cubic Hf3Cu [No. 221] / PET-OMat-S (machine-learned potential) / cell volume per atom 19.5 Å3/atom
tetragonal LaOs2Zn2C [No. 123] / GGA-PBEsol / cell volume per atom 15.6 Å3/atom